Computed values

Crystal, Space group, System, Functional, Vacuum work function [eV]
In2ZnLa3, P4/mmm, "(110) face, slab thickness = 5.3 Å", r²SCAN+SOC, 2.90